{"formula": "Pb2Ge3", "sg": "R3m", "xc": "PBEsol", "calculated VBM–CBM gap [eV]": 0.0}
{"formula": "AlInBAs3", "sg": "Pm", "case": "ordered Pm structure with 56% unlike-atom pairs", "xc": "HSE06", "calculated VBM–CBM gap [eV]": 0.5}
{"formula": "Mg2Ti3O8", "sg": "C2/m", "xc": "HSE06", "calculated VBM–CBM gap [eV]": 4.2}
{"formula": "matlockite-type BiOBr", "xc": "LAK", "calculated VBM–CBM gap [eV]": 2.9, "measured": "band gap 2.8 eV"}
{"formula": "Ag2SbGaSe4", "sg": "C2", "xc": "HSE06", "calculated VBM–CBM gap [eV]": 1.4}
{"formula": "GaPd5P", "sg": "P4/mmm", "xc": "HSE06", "calculated VBM–CBM gap [eV]": 0.0}
{"formula": "Na5RbAs2", "sg": "Immm", "case": "(010) biaxial strain, ε = -1%", "xc": "r2SCAN", "calculated VBM–CBM gap [eV]": 0.2}
{"formula": "PtSn2Se6", "sg": "P-3m1", "case": "at the lattice parameters of Sn2PtS6", "xc": "vdW-DF-C09", "calculated VBM–CBM gap [eV]": 0.0}
{"formula": "As2S3", "sg": "Pnma", "xc": "HSE06+D3(BJ)", "calculated VBM–CBM gap [eV]": 1.8, "measured": "As2S3 (amorphous): optical gap 2.32 eV (Tauc plot)"}
{"formula": "Pt2IrTi3Si3", "sg": "P3m1", "xc": "HSE06", "calculated VBM–CBM gap [eV]": 0.0}
{"formula": "Mg3BN3", "sg": "P4/mmm", "case": "+1.5% biaxial strain parallel to (100), zero out-of-plane strain", "xc": "evGW@r²SCAN", "calculated VBM–CBM gap [eV]": 2.1}
{"formula": "Ga2Bi2S3Te3", "sg": "R3m", "xc": "r²SCAN+rVV10", "calculated VBM–CBM gap [eV]": 0.2}
{"formula": "SnCdPb6Te8", "sg": "P2/m", "xc": "TPSS", "calculated VBM–CBM gap [eV]": 0.4}
{"formula": "NbMo4", "sg": "I4/m", "xc": "TM", "calculated VBM–CBM gap [eV]": 0.0}
{"formula": "Fe5Al3", "sg": "Cmmm", "case": "-1.5% uniaxial strain along [001]", "xc": "HSE06", "calculated VBM–CBM gap [eV]": 0.0}
{"formula": "stannite Cu2HgGeS4", "sg": "I-42m", "xc": "sX-LDA", "calculated VBM–CBM gap [eV]": 1.3, "measured": "Cu2HgGeS4 (high-temperature orthorhombic, Pmn21): band gap 1.6 eV"}